Au2LaCa2 (space group P4/mbm) by DFT-r2SCAN -> shear modulus μ 18.3 GPa, Young's modulus (Y) 48.9 GPa, Poisson ratio 0.33, volumetric mass density 7.28 g/cc, modulus of hydrostatic compression 47.5 GPa, universal elastic anisotropy index 0.39